Relaxed structures from a DFT study of an extra Ar atom in amorphous Ti35Al15N50

They can include metastable forms, forms that only their symmetry keeps from distorting, and reference structures, such as a clean host or a free molecule. Many lattices were held, and may come from another functional. Learned potentials proposed many of the starting structures, and made any amorphous part.

A cell of the glass after its guest was taken out (18 Al, 60 N and 42 Ti atoms), relaxed in r2SCAN:
120
Lattice="10.9604 0.0214 -0.0928 0.0251 11.1713 -0.1283 -0.0965 -0.1298 11.0848" pbc="T T T"
Ti 4.573 5.175 -0.055
N 8.256 8.31 -0.093
Al 9.115 10.049 0.009
Ti 10.248 7.563 0.236
Ti 4.162 11.005 0.226
N 3.22 3.523 0.358
Al 10.353 4.67 0.469
Ti 7.366 6.604 0.531
N 10.88 9.529 0.542
N 6.117 4.096 0.58
N 5.71 9.782 0.64
Ti 6.942 0.407 0.711
Ti 1.932 1.806 0.748
N 10.901 1.191 0.759
N 9.187 6.032 1.04
Ti 4.603 7.898 1.021
N 1.118 7.195 1.106
Ti 1.847 9.266 1.201
N 2.534 0.035 1.434
N 5.163 1.238 1.51
N 7.914 2.037 1.559
N 3.874 5.933 1.555
Al 9.759 2.391 1.672
N 8.593 10.526 1.773
Ti 7.071 9.134 1.87
Ti 10.631 11.022 1.928
N 10.412 4.007 2.234
Ti 3.161 4.055 2.244
N 6.337 7.35 2.213
Ti 6.262 2.863 2.318
Ti 2.347 6.762 2.445
N 3.315 8.566 2.495
N 1.924 2.482 2.643
Al 9.109 5.253 2.794
Ti 5.647 5.585 2.809
Al 2.326 0.743 3.206
N 7.379 4.555 3.17
Al 5.272 0.484 3.257
Ti 8.163 0.74 3.26
N 9.939 1.366 3.341
N 4.628 3.791 3.384
N 6.103 9.994 3.434
N 0.996 10.529 3.408
Al 0.799 3.666 3.541
N 1.943 5.19 3.657
Ti 4.909 8.307 3.71
N 6.518 1.767 4.127
Ti 2.083 9.007 4.071
N 3.818 0.865 4.299
N 9.82 6.113 4.268
N 4.796 6.42 4.438
Al 10.575 10.155 4.742
Ti 7.319 3.777 4.928
Ti 0.662 6.576 4.869
Al 7.126 9.766 4.93
N 8.663 10.736 4.904
Ti 4.787 2.733 4.998
Al 3.319 5.4 4.954
Al 10.264 1.718 5.16
N 0.505 8.502 5.179
N 3.645 9.226 5.249
N 0.469 3.172 5.307
N 6.95 8.091 5.666
Al 3.986 11.015 5.69
N 8.745 2.586 5.829
Ti 8.898 7.108 5.815
Ti 7.195 1.12 5.915
Ti 6.158 6.26 5.862
N 7.915 5.38 6.001
Ti 9.825 4.472 6.057
N 0.071 0.262 6.202
N 3.515 3.957 6.229
N 2.456 6.534 6.212
N 5.841 10.825 6.294
Ti 1.883 2.796 6.581
N 10.738 6.165 6.614
Al 3.146 8.155 6.643
N 6.143 2.551 6.812
N 2.844 0.861 7.045
N 9.487 8.702 6.97
Ti 6.016 9.09 7.174
Al 1.413 10.849 7.21
Ti 0.334 7.955 7.291
Ti 9.784 10.629 7.385
Al 2.528 5.277 7.5
Ti 8.179 2.749 7.741
Ti 5.036 3.82 7.721
N 5.852 5.663 7.703
N 1.955 9.131 7.726
N 1.245 4.023 7.89
N 9.216 4.324 8.035
N 4.475 8.208 7.994
Al 7.763 5.585 8.062
Ti 5.389 1.085 8.285
N 9.138 1.242 8.362
Ti 10.686 5.465 8.527
N 7.195 9.426 8.529
Al 4.796 6.622 8.833
N 4.092 2.593 8.928
Ti 8.983 8.225 8.861
Al 3.328 9.302 8.985
Ti 2.82 1.09 9.086
N 3.28 5.574 9.22
Ti 7.803 0.06 9.272
N 4.211 10.866 9.285
N -0.023 7.457 9.409
N 9.688 10.203 9.355
Ti 0.568 9.459 9.594
Ti 2.025 3.85 9.807
N 1.257 2.027 9.898
N 6.461 1.376 9.991
Ti 10.365 1.566 9.967
Ti 6.436 8.743 10.183
Ti 1.704 6.81 10.35
N 0.637 4.962 10.456
N 5.566 6.882 10.481
N 2.659 8.678 10.587
N 9.435 3.082 10.754
Ti 4.803 2.336 10.887
Ti 7.538 2.856 10.921

A cell of the glass after its guest was taken out (18 Al, 60 N and 42 Ti atoms), relaxed in r2SCAN:
120
Lattice="10.9604 0.0214 -0.0928 0.0251 11.1713 -0.1283 -0.0965 -0.1298 11.0848" pbc="T T T"
Al 9.119 9.385 0.04
Ti 4.148 11.088 0.172
N 3.224 3.567 0.299
Ti 7.501 6.938 0.29
Ti 6.838 0.55 0.416
N 5.647 9.847 0.5
Al 10.36 4.88 0.551
N 10.897 9.443 0.65
N 10.847 1.227 0.739
Ti 1.892 1.817 0.726
N 6.012 4.231 0.731
Ti 4.568 7.958 0.901
N 9.145 6.2 1.135
N 8.404 10.726 1.148
N 0.974 7.111 1.293
Ti 1.859 9.365 1.33
N 2.525 0.087 1.367
N 3.854 6.006 1.436
N 5.165 1.281 1.475
N 7.843 2.106 1.47
Al 9.711 2.451 1.642
Ti 7.057 9.257 1.652
Ti 10.467 10.922 1.915
Ti 10.144 7.718 2.039
N 6.301 7.44 2.054
Ti 3.166 4.104 2.197
Ti 6.21 2.935 2.324
N 10.365 4.055 2.31
Ti 2.41 6.803 2.475
N 3.465 8.586 2.481
N 1.909 2.521 2.587
Ti 5.698 5.624 2.631
Al 9.012 5.267 2.805
Ti 7.978 0.773 2.953
Al 5.247 0.472 3.239
Al 2.303 0.778 3.153
N 7.334 4.539 3.179
N 9.731 1.287 3.333
N 9.38 9.396 3.334
N 6.338 10.091 3.341
N 1.094 10.515 3.312
N 4.592 3.845 3.387
Al 0.795 3.647 3.551
N 1.987 5.169 3.663
Ti 5.094 8.327 3.736
N 9.899 6.631 3.773
Ti 2.276 9.052 4.046
N 6.489 1.742 4.075
N 3.775 0.866 4.27
Al 7.821 9.377 4.35
N 4.891 6.419 4.357
Al 10.749 9.865 4.517
Ti 0.798 6.561 4.756
Ti 7.35 3.61 4.924
Al 3.426 5.388 4.916
Ti 4.774 2.767 4.996
Al 10.151 1.55 5.144
N 0.852 8.441 5.223
N 3.828 9.283 5.249
N 0.405 2.991 5.274
N 7.091 7.951 5.323
Ti 9.048 6.954 5.539
N 8.144 5.263 5.664
Ti 6.351 6.177 5.733
N 7.886 10.511 5.757
Al 3.761 -0.045 5.88
Ti 6.927 1.002 5.913
N 10.661 -0.046 6.013
N 8.67 2.374 5.962
N 3.539 3.939 6.22
Ti 9.769 4.234 6.215
N 2.561 6.545 6.205
N 10.739 6.002 6.389
Ti 1.866 2.783 6.52
Al 3.233 8.205 6.613
N 5.399 0.011 6.745
Ti 6.266 9.401 6.705
N 6.169 2.707 6.777
N 9.601 8.481 6.872
N 2.431 0.861 6.982
Ti 0.442 7.723 7.173
Ti 9.182 10.472 7.169
Al 1.104 10.779 7.187
Al 2.574 5.233 7.434
N 6.042 5.654 7.6
N 1.868 9.123 7.7
Ti 5.06 3.822 7.8
N 1.233 4.016 7.839
Ti 8.117 2.536 7.914
N 4.576 8.306 7.949
N 9.148 4.238 8.069
N 7.325 9.397 8.245
Ti 10.709 5.399 8.492
Ti 5.467 0.885 8.56
N 9.326 1.175 8.554
Al 4.893 6.642 8.65
Al 7.655 5.336 8.686
Ti 8.985 8.118 8.69
N 4.118 2.398 8.88
Ti 2.756 1.022 9.002
Al 3.23 9.2 8.973
N 3.458 5.438 9.071
N 0.03 7.351 9.25
N 4.179 10.739 9.266
Ti 7.993 -0.084 9.365
N 9.619 9.848 9.384
Ti 5.925 9.078 9.71
Ti 2.074 3.871 9.767
Ti 0.532 9.239 9.79
N 6.742 1.743 9.852
N 1.313 2.044 9.856
Ti 10.389 1.855 10.026
N 0.65 4.92 10.427
N 5.536 7.002 10.354
Ti 1.497 6.788 10.556
N 2.539 8.602 10.587
Ti 4.751 2.42 10.875
Ti 7.468 3.197 10.913
N 9.414 3.285 10.865
Ti 4.542 5.174 10.908

A cell of the glass after its guest was taken out (18 Al, 60 N and 42 Ti atoms), relaxed in r2SCAN:
120
Lattice="10.9604 0.0214 -0.0928 0.0251 11.1713 -0.1283 -0.0965 -0.1298 11.0848" pbc="T T T"
Al 9.001 9.335 -0.014
Ti 4.234 11.066 0.229
N 3.288 3.566 0.258
Ti 7.494 6.939 0.399
Ti 6.958 0.463 0.515
Al 10.356 4.797 0.52
N 10.835 9.205 0.533
N 10.909 1.144 0.617
N 6.125 4.152 0.597
N 5.72 9.819 0.64
Ti 1.992 1.838 0.675
N 9.164 6.133 1.132
Ti 4.71 7.893 1.059
N 2.54 0.053 1.286
N 8.502 10.646 1.307
Ti 1.88 9.32 1.367
N 5.212 1.287 1.49
N 7.938 2.048 1.504
N 3.946 5.976 1.507
Al 9.816 2.336 1.638
Ti 10.509 10.889 1.722
Ti 7.145 9.224 1.824
N 0.989 7.323 1.862
N 10.416 3.97 2.243
Ti 3.192 4.099 2.179
N 6.389 7.393 2.163
Ti 10.008 7.69 2.184
Ti 6.259 2.882 2.312
N 3.529 8.65 2.541
N 1.926 2.484 2.55
Ti 2.601 6.818 2.636
Ti 5.714 5.581 2.707
Al 9.064 5.149 2.783
Al 2.28 0.715 3.082
Ti 8.05 0.692 3.122
Al 5.273 0.443 3.228
N 7.38 4.495 3.175
N 1.085 10.391 3.179
N 9.893 1.194 3.25
N 4.629 3.804 3.353
Al 0.844 3.647 3.524
N 9.291 9.047 3.505
N 6.353 10.099 3.464
N 2.023 5.143 3.683
Ti 5.167 8.345 3.837
N 9.947 6.396 3.859
N 6.481 1.752 4.066
Ti 2.403 9.117 4.129
N 3.747 0.766 4.222
N 4.832 6.382 4.362
Al 10.756 9.86 4.422
Al 7.795 9.467 4.559
Ti 0.812 6.55 4.811
Ti 4.773 2.733 4.945
Ti 7.376 3.65 4.945
Al 10.204 1.592 5.039
Al 3.403 5.328 4.959
N 0.883 8.457 5.193
N 0.437 3.056 5.261
N 8.337 11.022 5.309
N 3.887 9.248 5.449
Ti 8.946 7.091 5.489
N 6.899 8.092 5.455
Ti 6.239 6.23 5.738
N 8.062 5.359 5.786
Al 3.764 -0.011 5.899
Ti 6.888 1.007 5.9
N 8.778 2.51 5.864
N -0.047 0.017 5.956
N 3.5 3.851 6.231
Ti 9.843 4.353 6.173
N 2.554 6.46 6.223
N 10.706 6.177 6.433
Ti 1.802 2.789 6.591
N 6.245 2.859 6.586
N 5.422 0.006 6.704
Al 3.068 8.136 6.687
N 9.379 8.748 6.667
Ti 5.736 9.185 6.811
Ti 9.425 10.786 6.947
N 2.495 0.9 7.018
Ti 0.203 7.971 7.114
Al 1.166 10.821 7.215
Al 2.606 5.183 7.467
N 5.974 5.56 7.585
Ti 4.978 3.713 7.735
Ti 8.176 2.584 7.751
N 1.832 9.121 7.756
N 1.156 4.124 7.891
Al 7.839 5.685 7.863
N 9.112 4.319 8.048
N 4.442 8.139 8.038
N 6.948 9.683 8.275
N 9.38 1.225 8.39
Ti 10.638 5.572 8.481
Ti 8.66 8.377 8.452
Ti 5.538 0.507 8.68
Al 4.916 6.511 8.73
N 4.332 2.246 8.86
Ti 2.871 1.026 9.015
N 3.596 5.188 9.038
N 10.732 7.541 8.981
Al 3.134 9.022 9.109
Ti 7.974 -0.011 9.242
N 9.477 9.925 9.363
N 4.096 10.565 9.361
Ti 0.402 9.402 9.515
N 1.396 2.141 9.825
Ti 1.982 4.043 9.83
N 6.797 1.659 9.867
Ti 10.5 1.767 9.91
Ti 5.891 8.99 9.878
N 5.548 6.935 10.426
N 0.626 5.229 10.514
N 2.171 8.443 10.559
N 9.513 3.211 10.744
Ti 4.861 2.345 10.836
Ti 0.653 7.218 10.891
Ti 7.615 3.001 10.975
Ti 4.535 5.078 10.981

A cell of the glass after its guest was taken out (18 Al, 60 N and 42 Ti atoms), relaxed in r2SCAN:
120
Lattice="10.9604 0.0214 -0.0928 0.0251 11.1713 -0.1283 -0.0965 -0.1298 11.0848" pbc="T T T"
Ti 4.619 5.177 -0.081
Al 9.161 9.722 -0.013
Ti 4.232 11.055 0.239
N 3.259 3.557 0.287
Ti 7.437 6.741 0.333
Al 10.362 4.822 0.522
Ti 6.984 0.473 0.592
N 10.868 9.281 0.576
N 5.711 9.779 0.646
N 10.91 1.193 0.667
Ti 1.964 1.846 0.697
N 6.057 4.104 0.707
N 9.214 6.194 1.128
Ti 4.687 7.858 1.077
N 2.537 0.059 1.308
Ti 1.909 9.332 1.384
N 5.208 1.25 1.544
N 7.937 2.05 1.541
N 8.563 10.601 1.509
Al 9.786 2.397 1.629
N 3.95 5.936 1.561
N 1.001 7.29 1.792
Ti 7.102 9.166 1.821
Ti 10.618 10.979 1.844
Ti 3.215 4.071 2.223
N 6.384 7.352 2.155
Ti 10.101 7.662 2.173
Ti 6.267 2.858 2.326
N 10.419 4.019 2.274
N 1.943 2.487 2.592
Ti 2.573 6.802 2.635
N 3.534 8.605 2.58
Ti 5.733 5.562 2.735
Al 9.065 5.21 2.8
Al 2.351 0.734 3.108
N 7.393 4.483 3.139
Ti 8.105 0.71 3.178
N 1.157 10.418 3.243
Al 5.33 0.406 3.272
N 9.931 1.252 3.291
N 4.643 3.788 3.44
Al 0.846 3.652 3.547
N 6.402 10.02 3.467
N 2.041 5.143 3.702
N 9.95 6.563 3.803
Ti 5.172 8.285 3.913
N 6.506 1.72 4.098
Ti 2.418 9.118 4.157
N 3.8 0.752 4.254
N 4.944 6.33 4.452
Al 10.79 9.931 4.476
Al 7.819 9.431 4.636
Ti 7.385 3.638 4.928
Ti 0.867 6.586 4.862
Ti 4.769 2.682 5.003
Al 3.464 5.293 4.958
Al 10.215 1.619 5.092
N 0.875 8.488 5.227
N 0.445 3.079 5.287
N 8.401 11.009 5.307
Ti 8.972 7.106 5.469
N 3.911 9.241 5.478
N 8.11 5.371 5.612
N 6.883 8.103 5.573
N 8.768 2.545 5.848
Al 3.788 -0.015 5.933
Ti 6.953 1.009 5.933
Ti 6.356 6.233 5.877
N -0.022 0.057 6.015
Ti 9.802 4.399 6.172
N 2.582 6.443 6.208
N 3.517 3.834 6.251
N 10.689 6.207 6.435
N 6.24 2.93 6.524
Ti 1.81 2.796 6.604
N 5.448 0.047 6.724
Al 3.076 8.116 6.703
N 9.332 8.715 6.754
Ti 5.733 9.208 6.87
N 2.515 0.903 7.028
Ti 9.488 10.767 7.042
Ti 0.175 8.01 7.163
Al 1.206 10.805 7.231
Al 2.639 5.163 7.456
N 6.044 5.599 7.678
Ti 8.145 2.67 7.753
Ti 5.051 3.726 7.827
N 1.847 9.089 7.764
N 1.174 4.14 7.896
N 9.137 4.376 8.016
N 4.449 8.145 8.053
N 6.944 9.755 8.313
N 9.339 1.298 8.385
Ti 10.643 5.576 8.471
Ti 8.71 8.378 8.641
Ti 5.501 0.515 8.716
Al 7.627 5.303 8.747
Al 4.875 6.514 8.75
N 4.322 2.239 8.886
Ti 2.825 1.06 9.031
N 3.601 5.161 9.041
N 10.676 7.569 9.035
Al 3.155 9.041 9.11
Ti 7.964 0.081 9.259
N 9.549 10.074 9.305
N 4.024 10.617 9.368
Ti 0.442 9.443 9.503
N 1.355 2.156 9.845
Ti 1.976 4.04 9.832
N 6.716 1.632 9.936
Ti 10.451 1.792 9.94
Ti 6.099 8.918 9.959
N 0.631 5.239 10.501
N 5.439 6.888 10.468
N 7.886 8.242 10.633
N 2.214 8.457 10.566
N 9.492 3.224 10.794
Ti 4.83 2.307 10.886
Ti 7.534 3.059 10.928
Ti 0.701 7.225 10.861

A cell of the glass after its guest was taken out (18 Al, 60 N and 42 Ti atoms), relaxed in r2SCAN:
120
Lattice="10.9604 0.0214 -0.0928 0.0251 11.1713 -0.1283 -0.0965 -0.1298 11.0848" pbc="T T T"
Al 8.969 9.499 0.005
Ti 7.629 6.935 0.129
Ti 10.638 7.3 0.095
N 3.233 3.542 0.281
Ti 4.164 11.028 0.251
Al 10.326 4.621 0.391
N 10.903 9.37 0.419
Ti 6.929 0.422 0.631
N 5.736 9.81 0.643
N 10.854 1.17 0.667
Ti 1.924 1.83 0.705
N 6.035 4.066 0.719
N 9.239 6.076 0.922
Ti 4.677 7.97 1.024
N 2.477 0.048 1.333
Ti 1.851 9.233 1.347
N 3.863 6.017 1.374
N 5.146 1.255 1.524
N 7.921 2.035 1.534
N 1.202 7.229 1.474
N 8.54 10.526 1.532
Al 9.764 2.294 1.725
Ti 10.533 10.904 1.751
Ti 7.08 9.178 1.934
N 10.422 3.938 2.132
N 6.423 7.362 2.106
Ti 3.19 4.076 2.185
Ti 6.249 2.854 2.293
N 1.909 2.511 2.573
Ti 5.784 5.606 2.627
Ti 2.6 6.811 2.618
N 3.524 8.643 2.578
Al 9.17 5.26 2.668
N 7.434 4.554 3.05
Al 2.216 0.722 3.105
Ti 8.026 0.695 3.159
N 0.998 10.315 3.19
Al 5.222 0.446 3.261
N 9.879 1.162 3.296
N 4.649 3.851 3.416
Al 0.799 3.728 3.509
N 6.257 10.073 3.515
N 2.075 5.157 3.685
Ti 5.058 8.359 3.951
N 9.106 8.715 3.969
N 6.432 1.753 4.075
N 10.164 5.866 4.14
Ti 2.313 9.11 4.133
N 3.686 0.814 4.236
N 4.956 6.373 4.369
Al 10.65 9.707 4.457
Al 7.636 9.506 4.713
Ti 7.38 3.761 4.844
Al 3.512 5.313 4.933
Ti 0.918 6.491 4.923
Ti 4.721 2.728 4.958
Al 10.182 1.581 5.081
N 0.441 3.049 5.236
Ti 9.094 7.215 5.271
N 0.881 8.42 5.3
N 8.25 11.057 5.416
N 3.798 9.317 5.475
N 7.995 5.572 5.6
N 6.644 8.253 5.649
N 8.757 2.639 5.741
N 10.848 11.118 5.748
Al 3.672 0.054 5.907
Ti 6.868 1.128 5.915
Ti 9.8 4.542 5.931
Ti 6.321 6.367 5.878
N 3.522 3.847 6.238
N 2.657 6.436 6.22
N 6.233 3.066 6.415
Ti 1.804 2.823 6.546
N 10.755 6.205 6.543
N 5.328 0.208 6.7
Al 2.982 8.161 6.685
N 9.28 8.614 6.83
Ti 5.606 9.367 6.88
N 2.377 0.92 7.016
Ti 9.382 10.678 7.011
Ti 0.128 7.98 7.25
Al 1.103 10.788 7.221
Al 2.673 5.174 7.481
Ti 8.207 2.741 7.666
N 5.957 5.65 7.654
Ti 5.126 3.767 7.793
N 1.799 9.112 7.838
N 1.219 4.12 7.898
N 9.107 4.479 7.866
N 4.423 8.233 8.018
N 9.236 1.225 8.294
N 6.844 9.91 8.292
Ti 10.648 5.497 8.466
Ti 5.448 0.595 8.697
Al 7.579 5.324 8.695
Al 4.859 6.623 8.74
Ti 8.722 8.281 8.721
N 4.243 2.317 8.862
Ti 2.765 1.117 8.996
N 10.712 7.496 9.107
Al 3.186 9.131 9.077
N 3.44 5.431 9.183
Ti 7.941 0.04 9.32
N 9.525 10.011 9.319
N 3.96 10.743 9.344
Ti 0.385 9.347 9.611
Ti 1.963 3.966 9.817
Ti 10.402 1.641 9.895
N 1.284 2.105 9.857
Ti 6.116 8.947 9.925
N 6.629 1.558 10.001
N 5.58 6.97 10.413
N 9.429 3.147 10.522
N 0.631 5.219 10.515
N 2.709 8.45 10.699
Ti 4.782 2.323 10.889
Ti 7.508 3.001 10.897
Ti 4.66 5.112 10.927
Ti 2.261 6.536 10.95

A cell of the glass after its guest was taken out (18 Al, 60 N and 42 Ti atoms), relaxed in r2SCAN:
120
Lattice="10.9604 0.0214 -0.0928 0.0251 11.1713 -0.1283 -0.0965 -0.1298 11.0848" pbc="T T T"
Ti 4.673 5.2 -0.088
Al 8.951 9.345 -0.031
N 3.234 3.587 0.306
Ti 7.568 6.923 0.25
Ti 4.172 11.076 0.255
Al 10.312 4.771 0.429
N 10.825 9.258 0.447
N 10.826 1.169 0.53
Ti 6.908 0.452 0.6
Ti 1.922 1.874 0.659
N 5.701 9.811 0.66
N 6.002 4.057 0.77
N 9.16 6.111 1.144
Ti 4.762 7.861 1.101
N 2.424 0.044 1.221
Ti 1.868 9.287 1.335
N 8.511 10.588 1.415
N 5.172 1.244 1.549
N 7.884 2.062 1.498
Al 9.742 2.318 1.594
N 4.013 5.922 1.582
Ti 10.527 10.913 1.636
N 0.994 7.307 1.763
Ti 7.11 9.192 1.874
N 10.437 3.922 2.133
N 6.423 7.36 2.176
Ti 10.046 7.54 2.243
Ti 6.253 2.819 2.347
Ti 3.266 4.037 2.281
N 1.926 2.465 2.54
N 3.514 8.604 2.547
Ti 2.587 6.788 2.592
Ti 5.797 5.58 2.742
Al 9.084 5.052 2.751
Al 2.2 0.676 3.028
N 7.395 4.421 3.143
N 1.004 10.323 3.123
Ti 8.099 0.662 3.211
N 9.928 1.217 3.182
Al 5.246 0.407 3.3
Al 0.828 3.633 3.488
N 6.31 10.034 3.5
N 4.641 3.761 3.569
N 2.103 5.095 3.679
N 9.219 8.741 3.676
N 10.149 6.204 3.793
Ti 5.126 8.35 3.955
N 3.627 0.613 4.149
N 6.481 1.689 4.121
Ti 2.401 9.144 4.128
N 5.016 6.356 4.445
Al 10.699 9.801 4.401
Al 7.765 9.481 4.612
Al 3.607 5.178 4.904
Ti 1.007 6.494 4.857
Al 10.164 1.515 5.031
Ti 7.355 3.644 4.957
N 8.49 11.102 5.027
N 0.435 3.031 5.232
N 0.883 8.412 5.153
Ti 4.878 2.566 5.253
Ti 9.107 7.124 5.264
N 3.891 9.287 5.498
N 8.084 5.48 5.56
N 6.823 8.231 5.627
N 10.899 -0.042 5.848
N 8.779 2.562 5.804
Al 3.593 0.035 5.874
Ti 6.401 6.36 5.892
Ti 7.052 0.984 6.042
Ti 9.803 4.448 6.025
N 2.699 6.42 6.179
N 3.582 3.8 6.292
N 10.747 6.199 6.372
N 5.196 0.453 6.567
Ti 1.811 2.812 6.561
N 6.379 2.883 6.705
Al 3.152 8.109 6.716
N 9.314 8.607 6.701
Ti 5.739 9.478 6.841
N 2.369 0.931 7.049
Ti 9.405 10.627 6.989
Ti 0.222 8.008 7.08
Al 1.105 10.785 7.222
N 7.261 10.689 7.347
Al 2.754 5.146 7.438
N 6.085 5.666 7.67
N 1.848 9.091 7.725
Ti 8.226 2.75 7.751
Ti 5.164 3.788 7.942
N 1.246 4.173 7.872
N 9.175 4.453 7.916
N 4.503 8.236 8.095
N 9.241 1.194 8.373
Ti 10.731 5.522 8.39
Ti 5.443 0.665 8.605
Ti 8.793 8.151 8.561
Al 7.646 5.319 8.763
Al 4.934 6.587 8.76
N 4.228 2.288 8.902
N 10.7 7.518 8.943
Ti 2.762 1.055 9.031
N 3.652 5.224 9.063
Al 3.111 9.094 9.093
Ti 7.853 -0.075 9.23
N 9.384 9.87 9.269
N 4.09 10.639 9.353
Ti 0.368 9.448 9.501
Ti 10.408 1.801 9.849
N 1.319 2.195 9.807
Ti 2.018 4.053 9.826
Ti 5.815 9.057 9.877
N 6.672 1.567 9.975
N 0.615 5.217 10.457
N 5.528 6.961 10.473
N 2.133 8.46 10.511
N 9.392 3.232 10.614
Ti 0.637 7.214 10.831
Ti 4.742 2.332 10.886
Ti 7.455 3.066 10.889

A cell of the glass with one added Ar atom (18 Al, 1 Ar, 60 N and 42 Ti atoms), relaxed in r2SCAN:
121
Lattice="10.9604 0.0214 -0.0928 0.0251 11.1713 -0.1283 -0.0965 -0.1298 11.0848" pbc="T T T"
Al 9.107 9.349 0.097
Ti 7.657 6.994 0.246
N 3.211 3.547 0.277
Ti 4.211 11.014 0.26
N 5.955 4.014 0.612
Ti 6.97 0.38 0.702
N 10.866 1.242 0.664
Ti 1.933 1.865 0.669
N 10.947 9.165 0.685
N 5.754 9.782 0.659
Al 10.912 5.303 0.977
Ti 4.766 7.874 1.063
N 9.188 6.135 1.176
N 2.53 0.067 1.343
Ti 1.956 9.414 1.377
N 5.171 1.217 1.55
N 8.004 2.105 1.466
N 3.981 5.948 1.53
N 8.585 10.594 1.461
N 0.875 6.818 1.658
Ti 10.568 10.938 1.746
Al 9.837 2.309 1.828
Ti 7.165 9.162 1.867
N 10.472 3.98 2.231
Ti 3.215 4.075 2.191
N 6.43 7.352 2.158
Ti 10.043 7.665 2.203
Ti 6.276 2.821 2.313
Ti 2.526 6.768 2.546
N 3.522 8.596 2.509
N 1.945 2.492 2.595
Ti 5.73 5.605 2.701
Al 9.044 5.127 2.766
Al 2.275 0.736 3.122
N 7.361 4.456 3.071
Ti 8.049 0.717 3.211
N 1.098 10.396 3.23
Al 5.271 0.401 3.267
N 9.933 1.182 3.32
N 4.674 3.806 3.373
N 6.307 10.038 3.486
Al 0.884 3.652 3.576
N 2.067 5.147 3.677
N 9.262 8.863 3.723
N 10.091 6.294 3.842
Ti 5.12 8.336 3.894
N 6.45 1.741 4.069
Ti 2.378 9.074 4.101
N 3.741 0.787 4.257
N 4.952 6.347 4.389
Al 10.756 9.832 4.463
Al 7.743 9.512 4.607
Ti 0.922 6.555 4.844
Ti 4.649 2.667 4.887
Ti 7.374 3.705 4.879
Al 3.476 5.331 4.922
Al 10.181 1.601 5.096
N 0.933 8.466 5.247
N 0.418 3.063 5.281
Ti 9.036 7.21 5.321
N 8.255 11.109 5.291
N 3.887 9.251 5.434
N 8.118 5.471 5.533
N 6.888 8.163 5.545
N 8.726 2.612 5.769
Ti 6.391 6.299 5.784
Al 3.743 -0.021 5.92
N 10.825 0.011 5.901
Ti 6.837 1.155 5.95
Ti 9.827 4.511 5.982
N 3.392 3.785 6.069
N 2.656 6.438 6.229
N 6.059 3.134 6.268
N 10.748 6.242 6.402
Ti 1.794 2.798 6.594
N 5.403 0.068 6.709
Al 3.059 8.149 6.681
N 9.356 8.768 6.735
Ti 5.751 9.245 6.864
Ti 9.273 10.759 6.928
N 2.457 0.885 7
Ti 0.166 8.018 7.118
Al 1.105 10.851 7.233
Al 2.808 5.091 7.409
N 6.078 5.762 7.564
Ti 8.32 2.733 7.741
N 1.828 9.153 7.765
N 1.283 4.17 7.872
N 9.296 4.462 7.856
Ti 5.404 3.699 8.009
N 4.448 8.184 8.05
N 7.015 9.795 8.273
N 9.336 1.284 8.445
Ti 10.773 5.593 8.397
Al 7.734 5.459 8.482
Ti 5.517 0.486 8.685
Al 4.936 6.556 8.728
Ti 8.778 8.444 8.664
N 4.33 2.217 8.868
Ti 2.84 0.998 9.002
N 7.054 3.743 8.995
N 3.773 5.084 8.993
N 10.756 7.561 8.967
Al 3.172 9.056 9.099
Ti 7.982 0.046 9.368
N 4.114 10.584 9.388
Ti 0.524 9.402 9.517
N 9.607 10.094 9.526
Ti 10.771 0.827 9.702
N 1.348 2.048 9.776
Ti 1.99 3.946 9.778
Ti 6.024 8.958 9.908
N 6.547 1.364 10.13
Ar 9.651 3.406 10.384
N 0.681 5.205 10.434
N 5.565 6.913 10.44
N 2.251 8.458 10.565
Ti 0.732 7.245 10.795
Ti 4.733 2.241 10.911
Ti 7.305 2.95 10.857
Ti 4.506 5.045 10.977
